Calculated properties

PBE0-D3(BJ) predicts that the gas-phase reaction BCl2I → BClI + Cl has a d(B-Cl) to the leaving ligand in the reactant of 1.735 Å, a Σ(Wiberg-Mayer bond orders) to the leaving ligand of 1.23, a relaxed force constant of the cleaved bond, before cleavage of 360 N/m, a Bader charge of the leaving ligand in the reactant of -0.69 e and a non-ZPE-corrected dissociation energy to fragments in their unrelaxed geometries of 492 kJ mol⁻¹.
r2SCAN+rVV10 predicts that the reaction AlMe3 → AlMe2* + Me* (AlMe3 = trimethylaluminium) on bare Mo(110) (1.12 nm² cell) (remark: this method missed its lab check on barriers; a lower path may exist; a lower, reacted state exists) has a surface reaction barrier starting from the adsorbed state of 0.10 eV.